Simulation summary

crystal, space group, system, method, remark, result
gas-phase electron-impact dissociative ionization e + TaO(NH₂) → TaO⁺ + NH₂ + 2e, -, -, r2SCAN-D4//ωB97X-D3(BJ), not checked against measurements, reaction threshold energy from thermochemistry at 0 K 11.89 eV
a-Al₂O₃ with a surface OH coverage of 7.2 per nm², -, "reaction O-[C3H9Si]* + Mo(NMe2)4 → O-Mo(NMe2)3* + [C3H9Si]NMe2 (Mo(NMe2)4 = tetrakis(dimethylamido)molybdenum) at a full inhibitor layer of (dimethylamino)trimethylsilane (bound by SiMe3(NMe2) + H* → SiC3H9* + C2H7N; 2.7 per nm²), less one molecule per cell,, 1.11 nm² periodic slab, gas held at 10 Pa", transition-state theory on optB88-vdW//r2SCAN+rVV10, not checked against measurements; an unconfirmed saddle; one patch of a glass that a learned potential made; the separated products may be too high; the slab has a lower form; with estimated vibrations, "log10 of net reaction events per site per second at 150 °C, disregarding competing reactions -15.3; log10 of net reaction events per site per second at 250 °C, disregarding competing reactions -13.3; log10 of net reaction events per site per second at 350 °C, disregarding competing reactions -11.9"
reaction cyclo[C(CH3)CH2CHCHCHCH]* → PhMe* + H* on Mo(110), -, -, r2SCAN+rVV10//rev-vdW-DF2, not checked against measurements, ΔE_rxn (species adsorbed separately) -0.97 eV
amorphous In-Ga-Zn oxide (In:Ga:Zn = 2:1:1), -, "O atom (bonded to 1 In, 1 Ga and 2 Zn; to 1 In, 1 Ga and 1 Zn without the defect; 3.23 Å from the defect) at an O vacancy holding one H (charge -1; as H on metal; the missing O was bonded to 1 In, 1 Ga and 1 Zn; nearest metals Zn at 1.9 Å, In at 2.2 Å, Ga at 2.4 Å, Ga at 3.0 Å and Ga at 3.4 Å)", LAK on r2SCAN geometries, "such values missed their lab check; a learned potential made the glass; metals trap two of the electrons, and in HSE06 such forms are almost never as stable as charge +1; includes a lasting rearrangement of the glass", NQCC C_Q for ¹⁷O 3.52 MHz
Zr(SH)₃⁺ → SH⁺ + Zr(SH)₂ (gas phase), -, -, ωB97M-V//ωB97X-D3(BJ), not checked against measurements; a ground state's spin is unsure, energy change on dissociation at 0 K 7.34 eV
amorphous gallium zinc oxide with an atomic Ga:Zn ratio of 5:1, -, "Ga atom (bonded to 4 O at 1.77 to 1.88 Å) (the lower in coupling of 2 such), pristine structure from quench run 2", r2SCAN with semicore states, "such values missed their lab check; a learned potential made the glass; the sign means little, as η is near 1", gallium-71 quadrupolar coupling C_Q -26.1 MHz
OH⁺ + TiF + 2e⁻ fragmentation channel of gas-phase TiF(OH) under electron impact, -, -, CCSD(T)//ωB97X-D3(BJ), not checked against measurements, reaction threshold energy from thermochemistry at 0 K 18.37 eV
alpha-quartz silicon(IV) oxide, No. 154, "B-on-Si substitution paired with a C-on-O substitution, lowest-energy configuration for each charge state", DFT-HSE06, the supercell may bias an open shell's anisotropy; not checked against measurements, "lowest principal value of the elastic dipole tensor for q = -1, EF = E_VBM (positive = expansive) -2.5 eV; middle eigenvalue of the elastic dipole tensor, charge state -1, EF at the valence band maximum (positive for lattice expansion) -1.6 eV; largest eigenvalue of the defect force-dipole tensor at charge -1, with the Fermi level at the valence band edge (positive when the defect expands the lattice) 3.2 eV"
gaseous SnMeI3, -, name: triiodo(methyl)tin, ωB97M-V without VV10//ωB97X-D3(BJ), -, electric dipole moment 2.13 D
the reaction cyclo[CH2CH2CH2CH2CH2CH2CH2CH]* → cyclo[CH2CH2CH2CH2CH2CH2CHCH]* + H* on Cu(111), -, -, harmonic transition-state theory on RPBE//rev-vdW-DF2, -, log10(kf/s⁻¹) at 200 °C 9.0; log10(kf/s⁻¹) at 300 °C 9.7; log10(kf/s⁻¹) at 400 °C 10.3; log10 of the backward rate constant in site⁻¹ s⁻¹ at 300 °C and unit coverages 5.8
rutile germanium(IV) oxide, No. 136, "F-on-O substitution paired with a Ge vacancy, charge -2, spin 1/2, about Cs symmetry, nucleus: Ge with 6 O at 1.77 to 1.95 Å, 3.36 Å from the atom with the most spin, mean of 2 alike", PBEsol on HSE06 geometries, the isotropic part lacks core polarization, isotropic hyperfine coupling A_iso of the ⁷³Ge nucleus 2.22 MHz; b(⁷³Ge) (hyperfine tensor with A∥ = a + 2b) -0.04 MHz
baddeleyite (zirconium(IV) oxide), -, "N interstitial, lowest-energy configuration for each charge state", DD-r2SCAN, not checked against measurements, "relaxation volume for q = +2, EF at the VBM 3.5 Å3; relaxation volume for q = +2, EF at the CBM 4.1 Å3"
glassy In₂O₃, -, "O atom (bonded to 4 In; 3.89 Å from the defect) at an O vacancy (charge +2; the missing O was bonded to 3 In; nearest metals In at 2.5 Å, In at 2.7 Å, In at 2.8 Å, In at 2.9 Å and In at 3.6 Å)", LAK on r2SCAN geometries, "such values missed their lab check; a learned potential made the glass; the sign means little, as η is near 1", NQCC C_Q for ¹⁷O -1.58 MHz
CH₃N(C)CHCN(CH)CH₃* on Co(0001), -, -, optB88-vdW//rev-vdW-DF2, the same calculation in rev-vdW-DF2 missed its lab check, "formation energy E_f with respect to gaseous CH₄, NH₃ and H₂ 7.05 eV"
gas-phase reaction CoI2 + SiH4 → CoHI + SiH3I, -, -, r2SCAN-D4//PBE0-D3(BJ), not checked against measurements; the saddle lies below the separated products; spin-orbit coupling is treated only roughly; oxidative addition wasn't searched, "ΔH‡ (298 K), one step, relative to separated reactants 68.8 kJ/mol"
substrate-free 1L 2H-WS₂ with one Co adatom, -, -, DFT-HSE06, a hybrid suits the metal reservoir poorly; not checked against measurements, E_form of the neutral defect relative to bulk hcp Co 2.47 eV
SiO₂/strained-Si₀.₇₅Ge₀.₂₅(110) (in-plane lattice constant of Si), -, O atom (bonded to 2 Si at 1.62 to 1.63 Å with an angle of 131°; 5.9 Å into the amorphous SiO2 from the interface) in a stack, DFT-HSE06, one small model of the interface, IAO atomic charge of oxygen in the electronic ground state -0.92 e
bare monoclinic HfO2(-111), -, "surface Hf atom (bonded to 6 O, and to Cl of the adsorbate; 1.4 Å below the adsorbate-free surface's top heavy atom) beside intact adsorbed SiMe3Cl, coverage 0.76 per nm²", HSE06 ΔSCF on r2SCAN+rVV10 geometries, "its lab check passed, but had no case like this; its calibration, in a metal, may not carry over; at best metastable, as a reacted form is lower; less sure for a transition metal in a compound", hafnium 4f7/2 ionisation energy referred to the adsorbate-free surface's vacuum level after calibration against a single measured line 21.74 eV
Nb on W's site beside N on Se's site in free-standing monolayer 2H-WSe2, -, -, r2SCAN+rVV10 with spin–orbit coupling, such values missed their lab check, "(0/−) thermodynamic transition level above the valence band edge 0.46 eV; (0/−) thermodynamic transition level below the conduction band edge 0.95 eV; Fermi-level position of the 0/-1 charge-state transition, with the vacuum level as zero -4.62 eV; (−/2−) thermodynamic transition level above the valence band edge 1.42 eV; (−/2−) thermodynamic transition level below the conduction band edge -0.01 eV; Fermi-level position of the -1/-2 charge-state transition, with the vacuum level as zero -3.66 eV"
diffusion of the Al vacancy along the Σ5 (310)[001] symmetric tilt grain boundary in CsCl-type RhAl, -, -, RPBE, not checked against measurements, "migration barrier along [001] 0.95 eV; migration barrier along [1-30] 2.86 eV; lowest-direction migration energy relative to bulk -1.00 eV; migration barrier in the easiest direction minus the bulk's, plus the segregation energy -1.15 eV"
β-Si3N4(0001) with 6.0 NH2 and 6.0 NH per nm², -, "band of the antisymmetric N-H stretch of weakly hydrogen-bonded NH2 bonded to Si (7 modes per cell) at the reacting site before the step N-H* + MoF6 → N-MoF5* + HF, 1.5 nm² cell", r2SCAN+rVV10, such values missed their lab check in r2SCAN+rVV10, intensity-weighted average harmonic wavenumber 3600 cm-1; harmonic wavenumber ν̃ of the deuterated analogue (D instead of H) 2654 cm-1
Cu_Ga with added H near the a-Al₂O₃/a-InGaZnO₄ interface, -, "d_int = 1.9 Å (in a-InGaZnO₄, from interface #1)", DFT-HSE06, one site in one model; an unsure charge correction; not checked against measurements, "Eb(H) at constant q = -1 (vs. free H atom, Eb > 0 means bound) 3.12 eV; hydrogen binding energy (positive when bound, relative to the free atom) for EF at the bottom of the conduction band of amorphous InGaZnO₄ 3.46 eV"
transition state of the gas-phase reaction Hf(N(CH3)2)3Cp + cyclo[NHSiH2NHSiH2] → Hf(cyclo[NSiH2NHSiH2])(N(CH3)2)3 + CpH, -, singlet path; second reactant: a molecular model of a silazane ring of two Si; surface modeled: silicon nitride, ωB97X-D3(BJ), -, r_H–C (forming bond) 1.35 Å; Mayer bond order between the bond-forming H and C atoms 0.57
P-4m2 Si₃Ge containing P_Ge substitutional defects at 3.8×10²⁰ cm⁻³ (3.12% of all Ge sites), -, "ordered alloy phase, periodic dopants in the neutral charge state, undoped r2SCAN lattice vectors, spin-orbit effects omitted", HSE06 on r2SCAN geometries, not checked against measurements, energy of the conduction valley at 0.33 of the way from Γ to Z relative to the band edge (undoped host) 0.180 eV; change on doping in the energy of the conduction valley at 0.33 of the way from Γ to Z relative to the band edge 0.027 eV